compound, space group, method, principal EFG component Vzz at the Ag site [×10²¹ V/m²], EFG asymmetry parameter η at the Ag site
tetragonal Ag1 Ga5 Rh4, #123, DFT-r2SCAN, 4.04, 0.00